calcium platinum hydride CaPtH6 (#166)
functional: the RPA on a reaction (on r2SCAN's orbitals, with some energies from r2SCAN)
remark: from its rivals
average H2 desorption energy for complete release (RPA): 0.43 eV per molecule